First-principles data

ligand-exchange pathway from MoCl4 + Al(CH3)3 to Mo(CH3)Cl3 + Al(CH3)2Cl in the gas phase by PBE0-D3(BJ) on a saddle from the learned potential OrbMol-v2 (remark: not checked against measurements; DFT didn't confirm this saddle) -> transition-state electronic energy relative to the separated reactants (triplet path, step 2 of 2) -89.3 kJ/mol
aluminum nitride (AlN) [P6_3mc], (0001) ESF by LDA on r²SCAN geometries -> step in an electron's potential energy across the fault (going towards the cation face) -0.838 eV
tantalum monocarbide (TaC) [Fm-3m], N interstitial migration, under 1 bar of N2, as if the solution stayed dilute and no compound formed by r²SCAN + harmonic transition-state theory (remark: not checked against measurements) -> log10 of the permeability in atoms/(m s) (100 °C) -49.4, log10 of the permeability in atoms/(m s) (400 °C) -19.3, log10 of the permeability in atoms/(m s) (800 °C) -5.3
gas-phase reaction H2O + cyclo[OSiH2OSiH2OSiH2OSiH2] → HOSiH2OSiH2OSiH2OSiH2OH, second reactant: a molecular model of a siloxane ring of four Si; surface modeled: silica by ωB97X-D3(BJ) -> activation entropy at 298 K and 1 bar (from separated reactants, singlet path) -151.7 J/(mol K), zero-point contribution to the activation enthalpy (from separated reactants, singlet path) 2.6 kJ/mol